Simulation summary

## CrFe2Pd8 (C2/m, no. 12)
PET-OMat-S (machine-learned potential) results
remark: not the ground state
frequency of the lowest Γ-point optical mode (negative values denote imaginary frequencies): 78.06 cm-1

## inverse Heusler Fe2CoGe, copper at the iron position (Cu_Fe) (next to 4 Fe and 4 Ge), x_Cu = 12.5%
PBEsol results
density of states within about 0.4 eV of the Fermi energy: 0.637 states/eV per atom
spin polarization P close to the Fermi level: -22.75 %
total magnetic moment per cell: 20.15 Bohr magnetons
maximum local spin moment: 2.639 Bohr magnetons

## Mg2TiAu3 (P4/mmm), (101) surface, 9.1 Å film
CHGNet 0.3.0 (machine-learned potential) results
surface energy σ: 0.55 J/m^2

## Ti3GaC (Cmmm, no. 65), neutral antisite titanium on the gallium sublattice (Ti_Ga), 30-atom cell, chemical potentials of the pure elements
r²SCAN results
formation energy E_f: 1.28 eV